[PBEsol ΔSCF on r²SCAN+rVV10 geometries] dried non-crystalline SiO₂ with strained, surface-exposed Si and free OH at an areal density of 1.4 nm⁻², C atom (in C6H16HfN2; bonded to 3 H and N; C-N 1.47 Å) of reacted Hf(NEtMe)4 (split into C6H16HfN2 (on O and Si) and 2 × C3H8N (on Si)), coverage 0.69 per nm² (remark: its lab check passed, but had no case like this; one small patch, and a learned potential made the glass; the surface is metastable, as it has a lower form; other products may be lower): C 1s XPS binding energy referred to the vacuum level of the surface before adsorption and calibrated to a single measured peak = 290.54 eV
[transition-state theory on r²SCAN+rVV10] bare Ru(0001), reaction F* + BF2* → BF3 (ligand's removal by a reducing agent's fragment; following BF3 → BF2* + F*; the grafted B is bonded to one Ru of the surface), 1.01 nm² cell (remark: not checked against measurements): log10(k/s⁻¹) at 100 °C = 9.2, log10(k/s⁻¹) at 200 °C = 9.8, log10(k/s⁻¹) at 300 °C = 10.2, log10(k/s⁻¹) at 400 °C = 10.5
[PBEsol ΔSCF on r²SCAN geometries] 4H-silicon carbide, magnesium–carbon defect pair (Mg_Si–Cᵢ), 4H polytype, charge 0, on the Si site with 4 C at 1.88 to 1.89 Å and the C site with 4 Si at 1.88 to 1.90 Å, atom: C with 1 C at 1.24 Å, 2 Si at 1.88 to 1.91 Å and 1 Mg at 2.26 Å, part of the defect (remark: such values missed their lab check; less sure, as charge may have moved towards the hole): C 1s XPS chemical shift vs. the mean of all carbon sites in the defect-free crystal = 1.02 eV
[transition-state theory on optB88-vdW//r²SCAN+rVV10] bare W(110) slab, reaction Hf(NEtMe)4 → C12H31HfN4* + H* (by C-H scission; Hf(NEtMe)4 = tetrakis(ethylmethylamido)hafnium) at a full inhibitor layer of acetic acid (bound by AcOH → C2H3O2* + ½ H2; 7.4 per nm²), 1.48 nm² cell, gas at 10 Pa (remark: not checked against measurements; from a constrained structure, not a true saddle; the final products' energy is unknown; the inhibitors move aside, over an unknown barrier; with estimated vibrations): log10(net TOF / s⁻¹) at 150 °C, without competing reactions = -42.8, log10(net TOF / s⁻¹) at 250 °C, without competing reactions = -36.0, log10(net TOF / s⁻¹) at 350 °C, without competing reactions = -31.4
[scalar-relativistic PBE0] an isolated pair of neutral Se and W atoms, lowest electronic state found, relative to the separate atoms (remark: not checked against measurements; lacks spin-orbit coupling, which matters here): interaction energy ΔE_int at 1 Å = 195.1 eV, interaction energy ΔE_int at 1.1 Å = 124.3 eV, interaction energy ΔE_int at 1.2 Å = 80.31 eV, interaction energy ΔE_int at 1.3 Å = 51.09 eV, interaction energy ΔE_int at 1.4 Å = 31.13 eV, interaction energy ΔE_int at 1.5 Å = 18.06 eV
[r²SCAN-D4//ωB97X-D3(BJ)] reactant complex of the gas-phase reaction MoCp2 + SiH3OH → MoH(OSiH3)Cp2, triplet; second reactant: a molecular model of a lone silanol, in its smallest model; surface modeled: silica (remark: not checked against measurements): enthalpy relative to the separated reactants at 298 K = -29.1 kJ/mol
[r²SCAN molecular dynamics] molybdenum disulfide (MoS₂), sulfur recoil atom, 2H polytype, bonded to 3 Mo, 150-atom cell at 0 K, at r2SCAN+rVV10's lattice, kicked about 3° off [000-1], 128° from pointing at a bonded neighbour, on a line that passes 0.2 Å from the Mo atom 4.7 Å ahead: peak displacement of the struck atom (17.2 eV recoil) = 2.91 Å, peak displacement of the struck atom (20.6 eV recoil) = 3.02 Å, peak displacement of the struck atom (24.8 eV recoil) = 3.12 Å
[r2SCAN meta-GGA] bcc W(110) / 4 atomic planes of hcp Ti(0001) / hcp Ru(0001) junction, listed from the bottom up, matched at 10:9:12 surface cells, strained by up to 3.8%, each crystal's close-packed rows turned from the last one's by 0° then 29° (remark: this method missed its lab check; an idealized interface): work of adhesion (between the lower W and the Ti) = 5.00 J/m², thermodynamic work of adhesion, Ti/upper Ru interface = 4.91 J m-2
[r²SCAN+rVV10] polar orthorhombic (Pca21) Hf0.5Zr0.5O2 with Ca on 6.25% of the cation sites and Nb on 12.5% of the cation sites, stress-free, one quasi-random Hf13Zr13Nb4Ca2O64 cell: density ρ = 7.710 g/cm^3, effective infrared-active mode frequency = 296 cm⁻¹
[r²SCAN-D4//ωB97X-D3(BJ)] gas-phase dissociative ionization e⁻ + MoCp2F2 → MoCp2F⁺ + F + 2 e⁻ (remark: not checked against measurements): 0 K thermochemical threshold energy = 10.21 eV
[r2SCAN meta-GGA] am-InGaZnO₄, O atom (bonded to 1 In and 2 Ga; 3.85 Å from the defect) at interstitial H (charge -1; as H on metal; nearest metals Zn at 1.6 Å, In at 2.1 Å, Zn at 2.8 Å, In at 3.0 Å and Ga at 3.3 Å) (remark: not checked against measurements; a learned potential made the glass; usually not the lowest form at this charge; without the cell's charged background, about 0.2 eV higher per unit of positive charge; with the core hole its sign may differ): initial-state O 1s core-level shift (CLS) from the mean O binding energy in the defect-free film = 0.14 eV, O 1s binding energy shift in the initial-state approximation, relative to the same atom without the defect = 0.04 eV
[PBEsol ΔSCF on r²SCAN+rVV10 geometries] hydroxylated monoclinic HfO2(-111), with 2.3 terminal OH and 2.3 bridging OH per nm², surface Hf atom (bonded to 7 O; 1.9 Å below the surface's top heavy atom; one of 3 alike) (remark: its lab check passed, but had no case like this; less sure for a transition metal in a compound): Hf 4f7/2 chemical shift referenced to the substrate's own Hf 4f7/2 line = -0.05 eV
[RPBE + transition-state theory with r²SCAN vibrations] LaSi2 (I41/amd), La vacancy (remark: the same calculation in r2SCAN missed its lab check on diffusion in compounds; a lower path may exist): lg D of the defect itself, ⊥ c, 300 °C, D in cm² s⁻¹ = -26.8
[r²SCAN on r²SCAN+rVV10 geometries] arsenic-doped 2H-WSe₂ (P63/mmc) at a doping level of 5.0×10²⁰ atoms/cm³ (1.56% Se-site substitution), bulk layered crystal, periodic array of neutral dopants, at the undoped r2SCAN+rVV10 lattice, no spin-orbit coupling (remark: not checked against measurements): v_doped/v_undoped (band velocity at the Fermi surface, supercell folding corrected) = 0.94, unfolded spectral weight at the Fermi level = 79 %, As character of the band at the Fermi surface = 3.3 %, contribution of the replaced host atom to the band at the Fermi surface before doping = 0.4 %
[vdW-DF2] acetic acid adsorbed on Ir(111), with a quarter layer of O in fcc hollows (2×2), coverage 0.98 per nm², reacted: split into C2H3O (on Ir and O) and OH (on Ir), 1 C-O bond opened (remark: not checked against measurements; other products may be lower): reactive adsorption energy from the gas (negative if exothermic) = -0.76 eV
[RPBE//rev-vdW-DF2] dissociation of adsorbed cyclo[C(CH₂CH₃)(O)CHCCHCH] into cyclo[C(CH₂CH₃)(O)CCCHCH]* and H* on Rh(211): energy barrier for the surface reaction from the adsorbed initial state = 0.42 eV
[r2SCAN meta-GGA] Al3Sc (Pm-3m), Co on Sc's site: q_Bader(Co) = -2.54 e, atomic magnetic moment of cobalt = 0.0 μ_B, relaxation volume ΔV_rel = -6.6 Å^3, nearest Co–Al separation = 2.39 Å
[HSE06 hybrid DFT] amorphous indium gallium zinc oxide with an atomic ratio of In:Ga:Zn = 1:1:2, O vacancy (charge +1; the missing O was bonded to 1 In and 2 Zn; nearest metals Zn at 1.9 Å, In at 2.0 Å, Zn at 2.4 Å, Zn at 2.8 Å and In at 3.4 Å) (remark: not checked against measurements; a learned potential made the glass): energy relative to the average of the two neighboring charge states (positive if this form is never stable) = 0.81 eV
[ωB97X-D3(BJ)] gas-phase insertion MoH2Cp2 + SiCl2 → MoH(SiHCl2)Cp2: entropy change of the reaction at 298 K and 1 bar = -176.0 J/(mol K), ZPE correction to ΔH_rxn = 9.4 kJ/mol
[self-consistent HSE06 on r²SCAN+rVV10 geometries] TaC/Al₀.₆₇Sc₀.₃₃N/TaC stack in short circuit ((0001)-oriented wurtzite film, Ta-terminated (111) electrodes), 8 cation planes thick, ordered alloy with zigzag chains of the rarer cation, rock-salt TaC strained to fit the film, abrupt single-domain model (remark: not checked against measurements; carriers spilled into the film in r2SCAN+rVV10, so barriers and fields reflect a pinned band edge, not the interface; a hybrid is unreliable in the metal): out-of-plane electric field E_film (negative if opposed to the polarization P) = -8.3 MV/cm
[r²SCAN with HSE06 band edges] cubic diamond (carbon), substitutional lithium dopant (Li_C) (remark: the host's gap may be too narrow): transition level ε(+1/0) measured from the VBM = 1.10 eV, transition level ε(+1/0) measured down from the CBM = 4.20 eV, transition level ε(0/−1) measured from the VBM = 2.51 eV, transition level ε(0/−1) measured down from the CBM = 2.79 eV
[r²SCAN+rVV10] amorphous SiBCN (hydrogen content 8 at.%, cell composition Si₂₈B₂₄N₅₄C₈H₁₀), one H2 molecule, at one cell's bottleneck, in a ring of 8 Si, 3 B and 11 N atoms, centred 1.91 Å from the nearest atom of the undisturbed glass, closest contact H to H 1.86 Å (remark: not checked against measurements; the glass is a bond-switching model; for the intact gas, which may also react with the glass): E_a for permeation (highest transition state on the easiest route through the glass vs. the free gas) = 0.31 eV, overall diffusion barrier along the optimal minimum-energy path (MEP) through the glass, referenced to the lowest-energy site = 0.51 eV, zero-point vibrational energy correction to the permeation barrier height = 0.13 eV
[rev-vdW-DF2] dissociation of adsorbed SiBrCH₃ into SiCH₃* and Br* on Si-terminated Mo₃Si(110): Si-Br separation at the saddle point for the dissociating bond = 2.87 Å, modulus of the imaginary harmonic frequency of the transition structure on a rigid slab = 126 cm⁻¹, Bader charge on the adsorbate in the transition state (net) = -0.33 e, ΔE_ZPE‡ for the forward reaction = -0.02 eV
[ωB97M-V//ωB97X-D3(BJ)] gaseous SiCl2(SMe2), name: dichloro(dimethyl sulfide)silicon: Si-centred 3p character of the orbital holding the additional electron in the fragmented anion = 84 %, Cl-centred 3p character of the orbital holding the additional electron in the fragmented anion = 12 %, r.m.s. radius of the captured electron's orbital in the anion after dissociation = 1.9 Å